First-principles data

solute Hf in host Rh (T = 740 °C) / PBEsol barriers and modes in the five-frequency model / log₁₀ solute diffusivity (cm²/s): -20.74
Rb26Si6O25 in P-1 / r2SCAN / formation enthalpy: -2.07 eV per atom
TlCu4Ga3Cl16 in C222 / r2SCAN / total magnetic moment per atom: 0.00 μB per atom
RuAl alloyed with 1.3% Au occupying Ru sites / PBE / antiphase boundary energy on the slip plane: 753 mJ/m² / γ_APB (cross-slip plane): 1013 mJ/m² / relative change in unit-cell parameter caused by the solute: 0.107 % / site exchange energy E_ex: 3.15 eV
AcIr2B2 in I4/mmm / r2SCAN / volume: 16.5 Å3/atom
ZrNi4Al8 in I4/mmm, hydrogen in an interstitial position (H_i) / r2SCAN / H binding energy (one added atom): -0.45 eV / ΔV on adding one H atom: 2.4 Å3 / total magnetic moment of the cell with one extra H atom relative to the pristine cell: 0.00 Bohr magnetons
LiGaSnO4 in P4122 / r2SCAN+rVV10 / maximum eigenvalue of the hole effective-mass tensor: 6.67 mₑ / separation ΔE between the top valence band and the next lower band at the hole band edge: 0.00 eV / minimum CB to CB+1 separation ΔE_min around the CBM: 2.20 eV / smallest energy separation to the next band among states near the valence band maximum: 0.00 eV / energy separation between the CBM and the opposite-spin conduction band edge: 0.00 eV / energy separation between the VBM and the opposite-spin valence band edge: 0.00 eV
Au grown on Pd(100) at 350 K with a deposition rate of 0.2 ML/s / PBE hop and exchange barriers with kinetic Monte Carlo / atoms entering the seed layer via the exchange mechanism: 0.0 %
aluminum-doped 4H-SiC with a doping concentration of 10^17.5 cm⁻³, annealed at 1200 °C after growth at 1800 °C, an anion share of 0.5 and a hydrogen pressure of 10^−1 bar / r2SCAN (remark: hydrogen from H2 or its compound with the anion, whichever gives it the lower chemical potential) / log₁₀ of the hole density in cm⁻³: 17.09 / acceptor level above the valence band maximum: 0.160 eV / log₁₀ of the charge carried by compensating defects in e per cm³: 12.59 / log₁₀ solid solubility (cm⁻³): 20.21 / supersaturation in energy terms: -1.74 eV
Sr4P6N12S in I-43m / r2SCAN / formation enthalpy: -1.13 eV per atom
CaCo2Si2 in I4/mmm / r2SCAN / calculated E_gap: 0.00 eV
HfSeS in P2/m, (100) facet / r2SCAN+rVV10 / surface energy: 0.36 J/m^2